Computed values

Cu₂Ba₂S₃(401̄) surface (space group No. 12)
functional: DFT-r2SCAN
surface formation energy: 0.35 J m-2

Al₁₀Rh₂Nd (space group No. 63)
functional: DFT-r2SCAN
ρ × λ: 30.1 10⁻¹⁶ Ω m²
ρ × λ (best axis): 22.6 10⁻¹⁶ Ω m²
resistivity–mean free path product along the least favorable axis: 39.0 10⁻¹⁶ Ω m²
spin polarization of the current (negative for minority spin): 0.00 %

Na₂GeP₂ (space group No. 72)
functional: phonons at Γ and the response to a field (r2SCAN+rVV10)
static relative permittivity supplied to AMSET: 20.0
effective polar optical phonon energy: 25 meV

L12 Pt₃Sc
functional: r2SCAN, from the optical spectrum
intraband plasma frequency: 4.95 eV

Bi₈Se₃ (space group No. 166)
functional: r2SCAN+rVV10
shear modulus G: 20 GPa
Young's modulus: 50 GPa

Th₃Te₄ (space group No. 65)
functional: DFT-r2SCAN
atomic volume: 35.0 Å³/atom

ordered YMg₁.₅Zn₁.₅ (space group No. 160)
functional: DFT-r2SCAN
bulk modulus K: 58 GPa

CoBaF₆ (space group No. 166)
functional: DFT-HSE06
highest Γ-point phonon frequency without LO–TO splitting (HSE06): 631 cm^-1
HSE06-calculated scattering efficiency S of the strongest Raman band above 50 cm⁻¹: 180.9 10⁻⁹ per cm and steradian
sum of HSE06 scattering efficiencies of all Raman peaks above 50 cm⁻¹ excluding longitudinal optical phonons: 382.2 10⁻⁹ per cm and steradian
fraction of the total integrated Raman intensity in the strongest peak (HSE06): 47 %
HSE06 Raman shift of the most intense line: 612 cm^-1

TiFeTe (space group No. 216), temperature: 300
functional: DFT-HSE06
κL along c at 300 K (HSE06, phonon BTE): 27.51 W m⁻¹ K⁻¹

Li₄ZnAs₂O₈ (space group No. 14)
functional: r2SCAN+U
bulk modulus K: 57 GPa

RhSbS (space group P213)
functional: QSGW with the vertex
Eg (QSGW with vertex corrections): 1.38 eV
minimum direct band gap from QSGW with vertex corrections: 1.71 eV

Ti6MoCo5 (space group Immm)
functional: DFT-r2SCAN
E_form: -0.35 eV per atom

BiYTe(102) surface (space group No. 62)
functional: r2SCAN+rVV10
surface formation energy: 0.69 J m-2

Th₃PtTe₂ (space group No. 12)
functional: r2SCAN+rVV10
bulk modulus K: 72 GPa

InCa₂PN₄ (space group No. 31)
functional: DFT-r2SCAN
density: 4.09 g/cc
E_hull (compound itself excluded from the hull): 158 meV per atom
E_coh: 4.50 eV per atom

cubic diamond (C)
functional: DFT-r2SCAN
conduction-band effective mass: 0.39 m0
measured: electron mass = 0.386 m_e (diamond, single crystal, conductivity, time-resolved cyclotron resonance)